DFT results

According to HSE06, Ti substituting for Ga in Al$_7$GaN$_8$ (space group Cm, #8) (ordered alloy) (remark: less sure for a partly filled d or f shell; the host's gap may be too narrow; this method missed its lab check) has a transition level ε(0/1+) measured from the VBM of 3.52 eV, a transition level ε(0/1+) measured down from the CBM of 1.71 eV, a transition level ε(1-/0) measured from the VBM of 4.91 eV and a transition level ε(1-/0) measured down from the CBM of 0.32 eV. At the DD-RSH-CAM level, Ca on Ga's site in ZnInGaO4 (space group R3m) (remark: a lower state may be missing; the carriers may be the host's own; a charge may not be stable; the host's gap may be too wide; this method missed its lab check) shows a transition level ε(0/1+) measured from the VBM of 0.74 eV and a transition level ε(0/1+) measured down from the CBM of 3.73 eV. At the r2SCAN+rVV10 on r2SCAN geometries level, an extra cadmium atom in fluorosilicate glass (SiOF) with F content of 7% (mean over the most stable site of each cell) (remark: not checked against measurements; the glass is a bond-switching model) shows a transition level ε(1+/2+) measured from the VBM of 1.88 eV and a transition level ε(0/1+) measured from the VBM of 2.62 eV. According to r2SCAN, Pt substituting for Si in β-silicon nitride (space group P6$_3$/m, #176) (μ$_{tot}$(q = -1) = 1 μB, μ$_{tot}$(q = -2) = 0 μB) (remark: the spin is unsure; this method missed its lab check) has a transition level ε(2-/1-) measured from the VBM of 2.68 eV and a transition level ε(2-/1-) measured down from the CBM of 2.31 eV. At the HSE06 level, interstitial O in 4H-SiC (space group P63mc) (in its lowest form at each charge) (remark: not checked against measurements) shows a transition level ε(2-/0) measured from the VBM of 2.49 eV, a pressure coefficient of the (0/-2) transition level relative to the valence band maximum of 1 meV/GPa and a shift per unit pressure of the (0/-2) trap depth measured from the conduction band edge, E$_C$ − E$_T$ of 1 meV/GPa. According to r2SCAN, the N_O defect in a-Ga-Zn-O (Ga/Zn = 2/1) (at the oxygen site whose three bonds to gallium measured 1.85, 1.90 and 1.90 Å before defect formation) (remark: a learned potential made the glass; not checked against measurements, and a related check on crystals missed; one site in one model) has a transition level ε(1-/1+) measured from the VBM of 0.76 eV. According to HSE06, La substituting for In in Al$_7$InN$_8$ (space group Cm, #8) (ordered alloy) (remark: less sure for a partly filled d or f shell; the host's gap may be too narrow) has a transition level ε(0/1+) measured from the VBM of 0.74 eV and a transition level ε(0/1+) measured down from the CBM of 3.81 eV. At the DD-r2SCAN level, Te substituting for O in monoclinic zirconium dioxide (O site type: 4 × Zr at mean 2.21 Å, spin polarization 0 μB at q = +6 and 1 μB at q = +5) (remark: it has rearranged away from the named sites; one charge is never the lowest (negative U); an unsure charge correction) shows a transition level ε(5+/6+) measured from the VBM of 1.78 eV and a transition level ε(5+/6+) measured down from the CBM of 4.23 eV.